First-principles data

1. K2PdAs2 (Cmcm), temperature: 300: Boltzmann equation in PET-OMAD, on a structure that the potential relaxed and DFT didn't average lattice thermal conductivity at 300 K from the Boltzmann transport equation with a machine-learned potential 0.57 W/m-K, largest principal value of the lattice thermal conductivity tensor at 300 K (machine learning interatomic potential, phonon BTE) 0.75 W/m-K, lattice thermal conductivity along the least conductive direction at 300 K (BTE, machine-learned potential) 0.46 W/m-K, anisotropy factor κ_lat(max)/κ_lat(min) at T = 300 K from the BTE with MLIP force constants 1.63, mean phonon thermal conductivity κph at 300 K for isotopically pure material (Boltzmann transport, machine-learned force field) 0.57 W/m-K, mean relative phonon linewidth at 300 K (BTE, machine-learning potential) 6.8 %
2. Na2LiSbS4 (I-42m): r²SCAN (remark: without LO-TO splitting) ω_max(Γ) 394 1/cm
3. K3Cu3As2 (R-3m): r²SCAN+rVV10 ρ_calc 3.99 g/cm^3, signed distance to the hull of all other phases (positive above) -6 meV/atom, E_coh per atom 3.04 eV per atom
4. CaFe2Si2 (I4/mmm): r²SCAN calculated band-gap energy 0.00 eV